PBEsol run on Bi5SbSeTe8, two-dimensional structure, -1% biaxial strain in its plane finished: IP = 5.2 eV